1. SnSb4Se7 (P21/m), neutral Se vacancy (site 7 of 7), 48-atom cell: DFT-r2SCAN theoretical largest Eg near the Fermi energy 0.446 eV, theoretical ε(lowest unoccupied) − ε(highest occupied) 0.446 eV
2. Hf4CN (I41md), B substituting for N, 1 in 6: DFT-HSE06 N(E) within ~0.4 eV of EF 0.369 states/eV per atom
3. AlCr6P (Pm-3, #200), Fe_Cr center, on 1 of 24 sublattice sites: r2SCAN+rVV10 substitution energy 0.8 eV
4. Ga4NP2Sb (Pmm2), neutral Sb vacancy, 32-atom cell, from the pure elements: DFT-PBEsol energy of formation -0.1 eV
5. Ge4Si3 (I-4m2), neutral Ge-on-Si antisite (site 2 of 3), 70-atom cell, Si-rich: DFT-r2SCAN energy of formation 0.0 eV
6. Y3GeTe2(010) slab (C2/m, #12), 19.0 Å thick: DFT-r2SCAN workfunction 3.4 eV
7. Hf5Sn3 (P63/mcm), neutral B interstitial, 32-atom cell, Hf-rich: r2SCAN+rVV10 energy of formation -2.3 eV
8. Ni5PdAgBi (Amm2): DFT-PBEsol Poisson's ratio (Hill) 0.361, longitudinal acoustic velocity (polycrystalline average) 4.640 km s⁻¹, transverse acoustic velocity vT in polycrystalline form 2.166 km s⁻¹, elastic Debye temperature θD 306.9 K